With vdW-DF, we obtain for CsRb3Te2 (P-4m2) an electron effective mass m* of 0.31 m0.

Calculations on trigonal SnPb2STe2 (P-3m1) with EV93 yield an electron effective mass m* of 0.16 m0.

With r²SCAN+D3(BJ), we obtain for tetragonal calcium trisulfide (P-42_1m) an electron effective mass m* of 0.59 m0.

Calculations on orthorhombic Y2S2Se (Immm) with DFT-r2SCAN yield an electron effective mass m* of 0.47 m0.

Calculations on orthorhombic Ga4BSb5 (Imm2) with DFT-r2SCAN (remark: doubtful: the gap is so narrow that the bands may be inverted) yield an electron effective mass m* of 0.04 m0.

Calculations on monoclinic strontium scandate (C2/m) with rVV10 (remark: doubtful) yield an electron effective mass m* of 1.91 m0.

With r²SCAN+D3(BJ)-ATM, we obtain for RbSr2O6At (R-3) an electron effective mass m* of 0.73 m0.

With DFT-HSE06, we obtain for rhombohedral LiIn4I5 (R-3m) an electron effective mass m* of 0.37 m0.

Calculations on monoclinic HgCd2SeTe2 (C2) with DFT-r2SCAN yield an electron effective mass m* of 0.25 m0.

With DFT-PBEsol, we obtain for monoclinic PbMg2GeP2As2 (C2) an electron effective mass m* of 0.07 m0.

With DFT-PBEsol, we obtain for monoclinic Al4In4P3As5 (Cm) an electron effective mass m* of 0.08 m0.

With DFT (LDA), we obtain for HfSi2S6 (P-31m) an electron effective mass m* of 0.50 m0.

Calculations on tetragonal CaKCsH4 (I4mm) with DFT-PBEsol yield an electron effective mass m* of 0.74 m0.

Calculations on tetragonal CdSr2O2ClBr (I4mm) with MS1 yield an electron effective mass m* of 0.34 m0.

With HSE12, we obtain for cubic CdCs2GeCl6 (Fm-3m) an electron effective mass m* of 0.32 m0.

With DFT-HSE06, we obtain for trigonal Ta2SrS6 (P-31m) an electron effective mass m* of 1.00 m0.

With DFT-r2SCAN, we obtain for cubic RhAgSrH6 (F-43m) an electron effective mass m* of 0.57 m0.

With GLLB-SC, we obtain for monoclinic ZnCd3Se3Te (Cm) an electron effective mass m* of 0.09 m0.

With HSE03, we obtain for BeSnPAs (I212121) an electron effective mass m* of 0.31 m0.

With TASK, we obtain for RbScTe2 (R-3m) an electron effective mass m* of 0.81 m0.

Calculations on CuInSiS4 (I-4) with DFT-r2SCAN yield an electron effective mass m* of 0.29 m0.

Calculations on In3GaTe2SeS (Cm) with DFT (LDA) yield an electron effective mass m* of 0.10 m0.

Calculations on monoclinic Sn3S2BrCl (Cm) with DFT-PBEsol yield an electron effective mass m* of 0.25 m0.

With optPBE-vdW, we obtain for rhombohedral InScAg2Br6 (R3) (remark: doubtful) an electron effective mass m* of 1.37 m0.